DFT results

Within vdW-DF, the (010) surface of Y2IrNi (P21/m) (6.1 Å film) is found to have a mean density of states in a window of roughly ±0.2 eV centred on E_F of 0.734 states/eV per atom.
Within MS-B86bl, the (010) surface plane of IrCeSb (Pnma, No. 62) (9.1 Å film) is found to have a CBM depth below vacuum of 3.6 eV.
PdScSi (P-6m2, No. 187) was studied in r2SCAN-L (remark: doubtful: it includes the strain energy of another functional's geometry), where its E_form equals -0.9 eV per atom.
Ir substituting for Al (4-fold site) in rhombohedral Al4C3 (R-3m) (1 in 36) was studied in DFT-HSE06, where its energy of substitution equals 4.1 eV.
ScNb8 (I4/mmm) was studied in r2SCAN+D3(BJ)+SOC, where its mean density of states in a window of roughly ±0.4 eV centred on E_F equals 1.306 states/eV per atom.
P_S in tolovkite (IrSbS) (P2₁3, No. 198) (1 in 8) was studied in DFT-HSE06, where its calculated largest gap near E_F equals 1.851 eV and its calculated highest occupied to lowest unoccupied eigenvalue gap equals 0.000 eV.
Within r2SCAN+rVV10, InCo₂Hf₂ (P4/mbm, No. 127) is found to have a mean density of states in a window of roughly ±0.2 eV centred on E_F of 0.793 states/eV per atom.
Within SevenNet-l3i5 (machine-learned potential), the (110) surface plane of CoRuMgGe (F-43m, No. 216) (14.6 Å film) is found to have a specific surface energy of 1.4 J m⁻².
The (110) surface plane of Al₃NiCoRh (P4mm, No. 99) (4.1 Å film) was studied in MACE-MPA-0 (machine-learned potential), where its specific surface energy equals 1.9 J m⁻².
InRh₃Mg₂ (P4/mmm, No. 123) was studied in PET-MAD-S 1.6 (machine-learned potential), where its Hill shear modulus equals 78.12 GPa, its VRH Young's modulus equals 193.7 GPa, its elastic modulus C11 equals 221.3 GPa, its elastic modulus C12 equals 78.37 GPa, its elastic modulus C13 equals 75.17 GPa and its elastic modulus C33 equals 217.2 GPa.
Zr₂SeS (Imma, No. 74) was studied in DFT-PBEsol (remark: doubtful), where its ΔH_mix relative to ZrS (P4/nmm) and ZrSe (P4/nmm) equals 27.97 meV/atom.
A neutral Au vacancy in Ba3Au2Zn2P4 (P-3m1) (33-atom cell, from the pure elements) was studied in DFT-PBEsol, where its defect formation enthalpy ΔH_f equals 1.0 eV.
Neutral Hᵢ in Al₄NAs₃ (C2, No. 5) (48-atom cell) was studied in DFT-r2SCAN, where its mean density of states in a window of roughly ±0.4 eV centred on E_F equals 0.138 states/eV per atom.
Al₅Co₂Ta (I4/mmm, No. 139) was studied in DFT-r2SCAN, where its mean density of states in a window of roughly ±0.4 eV centred on E_F equals 0.248 states/eV per atom.
CoPt2Ge4 (C2/m) was studied in rev-vdW-DF2 (remark: doubtful: it includes the strain energy of another functional's geometry), where its E_form equals -0.3 eV per atom.
The (100) surface plane of AgKSe (P4/nmm, No. 129) (13.3 Å film) was studied in DFT-HSE06, where its average nearest-neighbor distance equals 2.895 Å, its height difference between the highest and lowest nuclei in the film equals 11.47 Å and its minimum interatomic distance equals 2.611 Å.
rutile WO₂ was studied in HSEsol, where its mean density of states in a window of roughly ±0.4 eV centred on E_F equals 0.181 states/eV per atom.
Neutral Va_Ca (site 2 of 2) in YCa₂SrSe₄ (P2/m, No. 10) (32-atom cell) was studied in r2SCAN+D3(BJ), where its mean density of states in a window of roughly ±0.4 eV centred on E_F equals 0.199 states/eV per atom.
InAg₂Au₃ (P-6m2, No. 187) was studied in DFT-PBEsol, where its mean density of states in a window of roughly ±0.4 eV centred on E_F equals 0.305 states/eV per atom.
A neutral Mg-on-Cu antisite in Ba4Mg2RhCu (P-6m2) (32-atom cell) was studied in DFT-r2SCAN, where its average nearest-neighbor outward relaxation at the defect site equals 0.297 Å and its displacement d_max of the most displaced host atom equals 0.297 Å.
Hg₂Cu₄Si₂S₄Te₃Se (P1, No. 1) was studied in DFT-PBEsol, where its E_form equals -0.2 eV per atom.
AgBaSi (Immm, No. 71) was studied in PET-OMat-S (machine-learned potential) (remark: without LO-TO splitting), where its top zone-centre optical mode equals 360 cm⁻¹.
Within DFT-r2SCAN, Nb₃Ta₄ (R-3m, No. 166) is found to have a mean density of states in a window of roughly ±0.2 eV centred on E_F of 1.311 states/eV per atom.
The (001) surface plane of TaCa₂Na₃O₆ (Fddd, No. 70) (14.6 Å film) was studied in DFT-HSE06, where its calculated electronic band gap equals 3.8 eV.